{"formula": "SiO2 on Si(001) (model 2)", "case": "Si dangling bond (backed by three Si, a centre of the Pb family) near the interface, 1.3 Å into the Si from interface 2", "xc": "TASK", "remark": "one site in one model; one charge is only metastable; the same calculation in HSE06 failed its lab check", "+1/0 trap level above the silicon valence band edge [eV]": -0.52}